r2SCAN+rVV10 gives one H2O molecule on free-standing monolayer h-BN with a triangular nine-atom hole (six B and three N) whose 9 rim atoms each carry one H (at the transition state for permeation) (remark: the top lies outside the opening, and another way may avoid it) a calculated gap between the filled and empty levels at Γ (in a periodic sheet of 96 atoms) of 4.52 eV.